Calculated properties

tetragonal CaFeCO2 (P4/mmm, No. 123) by DFT (PBE) → magnetic moment 0.34 μB/atom
SrTi3O6 (P4/mmm) by DFT (PBEsol) → magnetic moment 0.19 μB/atom